When LaTa7O19 (P-6c2, no. 188) is calculated with r²SCAN, the max. polar LO freq. is 991 cm^-1.